{"compound": "amorphous Si3N4 with 4.3 NH2 and 4.3 NH per nm²", "system": "reaction Mo(CO)6 → Mo(CO)5* + CO at a full inhibitor layer of butylamine (bound by BuNH2 → C4H11N*; 1.7 per nm²), less one molecule per cell,, 1.16 nm² cell", "method": "optB88-vdW//r2SCAN+rVV10", "remark": "not checked against measurements; its edge-sharing tetrahedra may be unusually reactive; one patch of a glass that a learned potential made; the slab has a lower form", "energy of the transition state with respect to the separated reactants [eV]": 0.38, "transition-state energy relative to the adsorbed state [eV]": 1.15, "ETS(inhibited) − ETS(uninhibited), each at its best site [eV]": -0.05, "ΔEr for forming the adsorbed products from the non-interacting reactants [eV]": -0.04, "reaction energy from the separated reactants to the separated products [eV]": -0.02}
{"compound": "amorphous SiO2 with 4.1 OH/nm²", "system": "reaction O-H* + InCp → O-In* + CpH (InCp = (cyclopentadienyl)indium) at a full inhibitor layer of (dimethylamino)trimethylsilane (bound by SiMe3(NMe2) + H* → SiC3H9* + C2H7N; 2.8 per nm²), slab cell with a surface area of 1.45 nm²", "method": "rev-vdW-DF2//r2SCAN+rVV10", "remark": "not checked against measurements; one patch of a glass that a learned potential made; the slab has a lower form", "energy of the transition state with respect to the separated reactants [eV]": 1.22, "transition-state energy relative to the adsorbed state [eV]": 1.59, "ETS(inhibited) − ETS(uninhibited), each at its best site [eV]": 1.19, "ΔEr for forming the adsorbed products from the non-interacting reactants [eV]": -0.03, "reaction energy from the separated reactants to the separated products [eV]": 0.21}
{"compound": "amorphous Al2O3", "system": "reaction Al-O + H2S → Al-SH + H-O of one molecule with one Al-O bond, at one 1.77 Å bond picked for a low transition state, with the attacked Al bonded to 4 O, and the leaving O to 3 Al at angles of 91° and 138° to the bond", "method": "r2SCAN+rVV10", "remark": "barely checked against measurements; a learned potential made the glass; other bonds change too; probably about 0.2 eV too low, to judge by coupled cluster on molecules; the search is unsure in glasses with a metal; the attacked bond doesn't fully break", "TS energy (relative to the isolated molecule and bare glass) [eV]": 0.83, "reaction barrier measured from the molecule's most stable state beside the bond [eV]": 0.36}
{"compound": "bare Cu(111)", "system": "reaction Hf(NEtMe)4 → Hf(NEtMe)3* + NEtMe* (Hf(NEtMe)4 = tetrakis(ethylmethylamido)hafnium) at a full inhibitor layer of butylphosphonic acid (bound by BuPO3H2 → PC4H10O3* + ½ H2; 5.4 per nm²), less one molecule per cell,, 1.48 nm² cell", "method": "rev-vdW-DF2//r2SCAN+rVV10", "remark": "not checked against measurements; a surface atom is drawn up, over an unknown barrier; from a constrained structure, not a true saddle; the inhibitors move aside, over an unknown barrier; the reference layer relaxed to a lower form", "energy of the transition state with respect to the separated reactants [eV]": 3.12, "transition-state energy relative to the adsorbed state [eV]": 3.67, "ETS(inhibited) − ETS(uninhibited), each at its best site [eV]": 3.99}
{"compound": "bare ruthenium(0001)", "system": "reaction Ru(EtCp)2 → C14H17Ru* + H* (by C-H scission; Ru(EtCp)2 = bis(ethylcyclopentadienyl)ruthenium) at a full inhibitor layer of methanesulfonic acid (bound by MeSO3H → CH3SO3* + ½ H2; 5.7 per nm²), less one molecule per cell,, slab cell with a surface area of 1.57 nm²", "method": "optB88-vdW//r2SCAN+rVV10", "remark": "not checked against measurements", "energy of the transition state with respect to the separated reactants [eV]": 0.75, "transition-state energy relative to the adsorbed state [eV]": 1.77, "ETS(inhibited) − ETS(uninhibited), each at its best site [eV]": 2.43, "ΔEr for forming the adsorbed products from the non-interacting reactants [eV]": 0.72}
{"compound": "bare W(110)", "system": "reaction [C8H20NSi]* + Hf(NMe2)4 → NMe2* + [C8H20NSi]Hf(NMe2)3* (Hf(NMe2)4 = tetrakis(dimethylamido)hafnium) at a full inhibitor layer of butyl(dimethylamino)dimethylsilane (bound by SiMe2(nBu)(NMe2) → SiC8H20N* + ½ H2; 2.0 per nm²), less one molecule per cell,, 1.48 nm² cell", "method": "rev-vdW-DF2//r2SCAN+rVV10", "remark": "not checked against measurements; an unconfirmed saddle", "energy of the transition state with respect to the separated reactants [eV]": 1.46, "transition-state energy relative to the adsorbed state [eV]": 2.18}
{"compound": "bare Mo(110)", "system": "reaction MoCp2H2 → MoH(C5H5)2* + H* (MoCp2H2 = bis(cyclopentadienyl)dihydridomolybdenum) at a full inhibitor layer of acetic acid (bound by AcOH → C2H3O* + O* + ½ H2; 3.9 per nm²), less one molecule per cell,, 1.54 nm² cell", "method": "optB88-vdW//r2SCAN+rVV10", "remark": "not checked against measurements; a higher saddle may lie on the way; an unconfirmed saddle; the inhibitors move aside, over an unknown barrier", "energy of the transition state with respect to the separated reactants [eV]": -0.37, "transition-state energy relative to the adsorbed state [eV]": 0.87, "ETS(inhibited) − ETS(uninhibited), each at its best site [eV]": 2.38}
{"compound": "amorphous HfO2 with 6.7 OH/nm²", "system": "reaction O-H* + Hf(MeCp)2Me2 → O-Hf(MeCp)2Me* + CH4 (Hf(MeCp)2Me2 = dimethylbis(methylcyclopentadienyl)hafnium) at a full inhibitor layer of bis(dimethylamino)dimethylsilane (bound by SiMe2(NMe2)2 + H* → SiC4H12N* + C2H7N; 1.7 per nm²), slab cell with a surface area of 1.19 nm²", "method": "ωB97M-V//r2SCAN+rVV10", "remark": "not checked against measurements; one patch of a glass that a learned potential made", "energy of the transition state with respect to the separated reactants [eV]": 0.87, "ETS(inhibited) − ETS(uninhibited), each at its best site [eV]": 1.30, "ΔEr for forming the adsorbed products from the non-interacting reactants [eV]": -1.87, "reaction energy from the separated reactants to the separated products [eV]": -1.50}
{"compound": "Cu native-oxide surrogate, Cu2O(100) with 5.6 bridging OH per square nanometer", "system": "reaction O-H* + Hf(OiPr)4 → O-Hf(OiPr)3* + iPrOH (Hf(OiPr)4 = tetraisopropoxohafnium), slab cell with a surface area of 1.43 nm²", "method": "rev-vdW-DF2//r2SCAN+rVV10", "remark": "r2SCAN+rVV10 missed its lab check on barriers; crowded by its periodic images", "energy of the transition state with respect to the separated reactants [eV]": -1.25}